Compound, Symmetry, System, Theory, "Theoretical direct gap E_g,dir [eV]"
Cs₂Ba₂AsSb, P4mm, -, HSE06, 1.483
AgC₂N₃, Pnma, uniaxial strain ∥ [001]: -2%, LDA, 3.650